DFT results

Ru3RhCo6 (P3m1), +4.5% uniaxial strain parallel to [1-100] by DFT-r2SCAN (remark: doubtful) -> volume 12.3 Å3/atom